* Cr₃WSb₈ [No. 89]: SCAN (remark: doubtful: it includes the strain energy of another functional's geometry) mixing enthalpy with respect to I4/mcm CrSb₂ and I4/mcm WSb₂ -21.12 meV atom⁻¹